Computed values

| Formula | Space group | Case | Theory | Remark | Result |
|---|---|---|---|---|---|
| cubic AlP | - | Y_Al defect, atoms exchanged with reservoirs of the pure elements | HSE06 | a hybrid suits this metal reservoir poorly; not checked against measurements | midgap formation energy 0.06 eV; defect charge state q (EF at midgap) 0.00 e; charge-state 0 formation energy (EF at the VB maximum) 0.06 eV |
| amorphous GaZnO_x (Ga/Zn = 1/5) | - | Zn atom (bonded to 5 O; to 4 O without the defect; 3.55 Å from the defect) at an O vacancy (charge +2; the missing O was bonded to 1 Ga and 3 Zn; nearest metals Zn at 2.3 Å, Zn at 2.4 Å, Ga at 2.7 Å, Zn at 2.7 Å and Zn at 3.2 Å) | HSE06 on r²SCAN geometries | such values missed their lab check; a learned potential made the glass; the sign means little, as η is near 1 | ⁶⁷Zn NMR quadrupolar coupling parameter C_Q 16.9 MHz |
| rhombohedral InGaZnO4 (R3m) with Se substituting for 2.78% of the O (1.4×10²¹ dopants per cm³) | - | crystal with Ga and Zn in separate layers, periodic array of neutral dopants, site beside 1 Ga and 3 Zn, at the undoped r2SCAN lattice, site symmetry m, no spin-orbit coupling | HSE06 on r²SCAN geometries | not checked against measurements | calculated intrinsic band gap of the host material 2.995 eV |
| aqueous conversion of [Fe(C3H5NO2S)(H2O)3]⁺ (octahedral, sextet, ligand bound by 1 amine N, 1 carboxyl O and 1 thiol S) to [Fe(C3H6NO2S)(OH)(H2O)2]⁺ (trigonal bipyramidal, sextet, ligand bound by 1 carboxyl O and 1 thiol S, protonated at amine N) | - | balanced by liquid water; ligand, in any protonation state: L-cysteinate | PBE0-D3(BJ)/SMD//B3LYP-D4 with no outer waters | not checked against measurements; a ligand is largely a radical, so the oxidation state is only formal | ΔG⦵ at 25 °C 22.3 kJ mol⁻¹ |
| bond-breaking step that turns adsorbed AlF2I into adsorbed AlFI plus fluorine adatom on Al/Ir-terminated IrAl(110) | - | - | RPBE//rev-vdW-DF2 | a pose with a barely broken bond is lower | forward barrier Ea,fwd, referenced to the adsorbed reactant 0.95 eV |
| monoclinic HfO2 | P21/c | Al on Hf's site next to interstitial H, charge +1, spin 1/2, about C1 symmetry, nucleus: Hf with 7 O at 2.02 to 2.25 Å, 2.2 Å from the atom with the most spin | HSE06 | a lower, rearranged state exists; the isotropic part lacks core polarization | smallest-magnitude principal value of the ¹⁷⁷Hf hyperfine tensor -12.0 MHz; hafnium-177 hyperfine interaction tensor eigenvalue with the middle absolute value -13.6 MHz; hafnium-177 hyperfine interaction tensor eigenvalue farthest from zero -14.7 MHz |
| ZrO2(-111) (monoclinic, clean surface) | - | surface Zr atom (bonded to 6 O, and to O of the adsorbate; 1.4 Å below the adsorbate-free surface's top heavy atom; one of 3 alike) beside intact adsorbed Mo(CO)6, 0.75 nm⁻² coverage | r²SCAN on r²SCAN+rVV10 geometries | less sure, as electrons probably drifted into a level that the hole pulls down | Zr Bader charge (core-hole state, incl. hole charge) 2.67 e |
| amorphous InZnO_x (In/Zn = 1/1) | - | O atom (bonded to 3 In and 1 Zn; 2.73 Å from the defect) at an O vacancy (charge +2; the missing O was bonded to 3 In and 1 Zn; nearest metals Zn at 2.1 Å, In at 2.4 Å, In at 2.6 Å, In at 2.7 Å and Zn at 2.8 Å) | r2SCAN | not checked against measurements; a learned potential made the glass; without the cell's charged background, about 0.2 eV higher per unit of positive charge; with the core hole its sign may differ | O 1s binding energy shift without final-state effects, relative to the O average in the defect-free film -0.11 eV; initial-state ΔBE(O 1s) vs. the same atom without the defect 0.38 eV |
| Cl segregated at the fcc Ir Σ5 (210)[001] symmetric tilt GB | - | taking the place of iridium atoms, 3.03 solute atoms per square nanometre | r²SCAN + Landauer transport | this method missed its lab check on pure metals' clean boundaries | segregation-induced change in GB specific resistance 0.138 fΩ m²; RA product 0.596 fΩ m²; average reflection probability R 55.0 %; area-normalized Landauer conductance 0.9225 ×10¹⁵ S/m² |
| indium arsenide InAs | No. 216 | C substituting for In at the (110) antiphase boundary, after a lateral shift from the ideal structure, charge state +1 | r2SCAN | not checked against measurements; the reference site may not be converged | E_seg at the site nearest the fault plane, negative for binding -0.865 eV |
| single Cu atom adsorbed at a close-packed step of Rh(100) | - | - | transition-state theory on RPBE with PBEsol's prefactor | the same calculation in r2SCAN+rVV10 missed its lab check on barriers; the prefactor is assumed, and may be tenfold off | per-path rate constant for interlayer exchange down the step at 25 °C 1.9e-09 s⁻¹; per-path rate constant for interlayer exchange down the step at 100 °C 3.6e-05 s⁻¹; per-path rate constant for interlayer exchange down the step at 250 °C 2.7 s⁻¹; per-path rate constant for interlayer exchange down the step at 400 °C 1400 s⁻¹ |
| L10 PdHg | - | - | r²SCAN + Boltzmann transport with electron-phonon scattering | this method missed its lab check | ρph along the a axis at 295 K 5.45 μΩ cm; c-axis phonon-limited resistivity at 295 K 2.91 μΩ cm; phonon-limited electrical resistivity at 295 K from the direction-averaged conductivity 4.22 μΩ cm; electron mean free path at 295 K, ρλ/ρph 29.1 nm |
| an isolated pair of neutral Ar and Cd atoms | - | lowest electronic state found, classical scattering by the repulsive part of the potential, by centre-of-mass energy | scalar-relativistic CCSD(T) | not checked against measurements | momentum transfer cross-section σmt at a collision energy of 100 eV 4.26 Å²; momentum transfer cross-section σmt at a collision energy of 300 eV 2.52 Å²; momentum transfer cross-section σmt at a collision energy of 1000 eV 1.34 Å² |
| the aqueous cleavage of the Si-O bond of Si(C2H5)(OH)2-OSiH3 (a cluster model of a low-k film or a silane's monolayer) by HF | - | 3 further explicit waters, etchant at 1 mol/L, associative path | LC-ωPBE-D3(BJ)/SMD//B3LYP-D4 | this method missed its lab check; in ωB97M-V/SMD it lies below a neighboring minimum, so is no barrier from that side | Gibbs energy of activation for TS1 measured from the separated reactants (Si-F formation and H transfer, 25 °C) 68.0 kJ mol⁻¹; Gibbs free energy of the second transition state (H transfer) relative to the separated reactants at 25 °C 52.3 kJ mol⁻¹; free energy at 25 °C of the third activated complex (cleavage of the Si-O bond) with the separated reactants taken as zero 52.3 kJ mol⁻¹ |
| the reaction HCO* → CH* + O* on Al/Sc-terminated Al3Sc(111) | - | - | rev-vdW-DF2 | this method missed its lab check | forward barrier Ea,fwd, referenced to the adsorbed reactant 0.23 eV |
| interstitial H in the stack Ru(0001)/amorphous SiO2/Ru(0001), with 1.1 additional O/nm² | - | 1.1 Å from the outermost electrode layer at interface 1, areal density 10.5×10¹³ cm⁻² | HSE06 | one site in one model; run without spin | number of electrons the electrode gains from the defect, from Bader analysis -0.26; distance from the H atom to its nearest bonded neighbour, Ru 1.85 Å; Bader charge of the H atom -0.27 e |
| reaction Ru(EtCp)2* → Ru(cyclo[C(CH2CH3)CCHCHCH])(EtCp)* + H* on Ru(10-15) | - | - | harmonic transition-state theory on optB88-vdW//rev-vdW-DF2 | the same calculation in rev-vdW-DF2 missed its lab check on barriers; the barrier may be too low, as DFT didn't follow the whole path | log10 of the forward rate constant in s⁻¹ at 200 °C 8.1; log10 of the forward rate constant in s⁻¹ at 300 °C 8.9; log10 of the forward rate constant in s⁻¹ at 400 °C 9.4; log₁₀(k_−1/s⁻¹), reverse step, per site with θ = 1 for each reacting adsorbate, T = 300 °C -11.5; log10 of the probability of reaction per surface impingement from the gas at 300 °C 0.0 |
| reaction C2H4* → 2 CH2* on Sc/Si-terminated ScSi(010) (axes c < a < b) | - | - | harmonic transition-state theory on r²SCAN+rVV10//rev-vdW-DF2 | the same calculation in rev-vdW-DF2 missed its lab check on barriers; the program warned about an electronic state | log10 of the forward rate constant in s⁻¹ at 200 °C -7.9; log10 of the forward rate constant in s⁻¹ at 300 °C -4.2; log10 of the forward rate constant in s⁻¹ at 400 °C -1.6; log₁₀(k_−1/s⁻¹), reverse step, per site with θ = 1 for each reacting adsorbate, T = 300 °C 1.5; log10 of the probability of reaction per surface impingement from the gas at 300 °C -11.4 |
| β-Mo2N(001) surface reaction H2O(ad) + Cl(ad) → HCl(ad) + OH(ad) (Mo/N termination) | - | - | harmonic transition-state theory on RPBE//rev-vdW-DF2 | a lower minimum lies just before the saddle | log10 of the forward reaction rate per site in s⁻¹ at unit coverages and 200 °C 0.3; log10 of the forward reaction rate per site in s⁻¹ at unit coverages and 300 °C 2.7; log10 of the forward reaction rate per site in s⁻¹ at unit coverages and 400 °C 4.3 |
| reaction NbS2(g) + e⁻ → NbS⁺(g) + S(g) + 2e⁻ | - | - | ωB97M-V//ωB97X-D3(BJ) | not checked against measurements; unsure, as CCSD(T) disagrees | thermochemical reaction threshold ΔE(0 K) 12.01 eV |
| La-Pd-Ga compound LaPd2Ga3 | No. 191 | r2SCAN-relaxed structure | HSE06 + Boltzmann transport with a constant mean free path | the same calculation in r2SCAN missed its lab check | effective carrier density derived from the magnitude of the averaged Hall coefficient at 295 K 4.50 ×10²² cm⁻³; Hall mobility per nm of mean free path at 295 K 1.11 cm2/V·s |
| diamond cubic Si | - | I_Si defect, atoms exchanged with reservoirs of the pure elements | rev-vdW-DF2 with HSE06 band edges | not converged with the cell's size; not checked against measurements | midgap formation energy 3.35 eV; defect charge state q (EF at midgap) 1 e |
| Zr-Ni-Al compound ZrNi2Al5 | No. 139 | - | HSE06 | not checked against measurements | ρ₀λ product along a (constant mean free path approximation) 13.5 ×10⁻¹⁶ Ω m²; ρ₀λ product along c (constant mean free path approximation) 30.8 ×10⁻¹⁶ Ω m²; direction-averaged ρ₀λ product (constant mean free path approximation) 16.6 ×10⁻¹⁶ Ω m² |
| amorphous InGaO_x (In/Ga = 2/1) | - | O atom (bonded to 2 In and 1 Ga; 3.42 Å from the defect) at an O vacancy (charge +2; the missing O was bonded to 3 In and 1 Ga; nearest metals Ga at 2.1 Å, In at 2.2 Å, In at 2.6 Å, In at 2.6 Å and Ga at 3.3 Å) | r2SCAN | such values missed their lab check; a learned potential made the glass | C_Q(¹⁷O) 3.08 MHz; EFG tensor asymmetry 0.65 |
| Na adatom on a free-standing 1H-WSe2 monolayer with two neighbouring V_Se2 column vacancies, top and bottom Se missing in each | - | - | RPBE on r²SCAN+rVV10 geometries | the same calculation in r2SCAN+rVV10 missed its lab check | binding energy at the global-minimum site with respect to the free atom, positive if bound 1.72 eV; saddle-point energy for passing through, measured from the free-atom limit 0.02 eV; ΔE at the most stable site, relative to an adatom on the defect-free sheet -1.55 eV; ETS for penetration vs. adatom on the pristine sheet 0.19 eV |
| Ru-Al compound RuAl | No. 221 | random distribution of interstitial oxygen, defect-to-lattice-site ratio 11.8:100 | PBEsol | - | atomic RMSD from ideal lattice sites 0.19 Å; largest principal strain against the perfect crystal at equal volume (in any cell, uncertain by up to 2 points) 1.0 %; average interstitial–Al coordination number 2; average interstitial–Ru coordination number 3 |
| clean (111) surface of copper | - | reaction [C4H9O3P]H* + RuCp2 → [C4H9O3P]Ru(C5H5)* + CpH (RuCp2 = bis(cyclopentadienyl)ruthenium) at a full inhibitor layer of butylphosphonic acid (bound by BuPO3H2 → PC4H10O3* + ½ H2; 5.4 per nm²), lateral cell area: 1.48 nm² | rev-vdW-DF2//r²SCAN+rVV10 | not checked against measurements; from a constrained structure, not a true saddle | apparent barrier (transition state vs. separated reactants) 5.84 eV; Ea from the adsorbed state 6.23 eV |
| aluminum–oxygen bond rupture by H2O2 in water, with the oxygen–oxygen bond preserved, for the Al(OH)2(H2O)–OSi(OH)3 cluster representing aluminum silicate | - | pathway other than the lowest located, new ligand first coordinates at the metal center, 3 additional waters treated explicitly, 1 molar etchant | r²SCAN-D4/SMD//B3LYP-D4 | this method missed its lab check; the metal has fewer neighbors than in many solids, so may react far more easily than its film; the metal may hold too few waters; ωB97M-V's barriers on metals are below measured ones; forms with a further bridge, which can be much lower, were left out | Gibbs free energy barrier at 25 °C (largest rise from the reactants or any preceding minimum) 58.7 kJ mol⁻¹ |
| TiO2 in the anatase structure | - | epitaxial (112) film, 0% in-plane biaxial strain, I41/amd symmetry | r²SCAN+rVV10 | not checked against measurements | O weight at the valence band maximum (VBM) 0.97; fraction of Ti character at the bottom of the conduction band 0.98 |
| H interstitial in an amorphous In-Ga mixed oxide (In:Ga = 1:5 by moles of metal) | - | q = -1, H–In = 1.75 and 2.04 Å, nearest O at 2.18 Å from H | r2SCAN | a learned potential made the glass; this method's wavenumbers just missed their lab check | highest harmonic vibrational frequency of H 1814 1/cm; q_Bader(H) -0.44 e |
| cubic diamond (C) | - | Ir_C defect, most stable geometry for each charge state | DD-r²SCAN | - | algebraically smallest eigenvalue of Pij, the elastic dipole tensor, in the -1 charge state with EF at the valence-band edge (positive if the crystal expands) 36.7 eV; middle principal elastic dipole moment at charge -1, Fermi level at VBM (sign convention: positive expands the crystal) 36.7 eV; P_max(q = -1, EF = E_VBM), largest eigenvalue of the elastic dipole tensor (positive = expansion) 52.9 eV |
| an isolated pair of neutral He and Cl atoms | - | lowest electronic state found, classical scattering by the repulsive part of the potential, He striking Cl at rest, by laboratory energy | scalar-relativistic r²SCAN | not checked against measurements | nuclear stopping cross-section Sn(E) at E = 111 eV 22.8 eV Å²; nuclear stopping cross-section Sn(E) at E = 334 eV 32.6 eV Å²; nuclear stopping cross-section Sn(E) at E = 1113 eV 36.1 eV Å²; nuclear stopping cross-section Sn(E) at E = 3339 eV 31.3 eV Å² |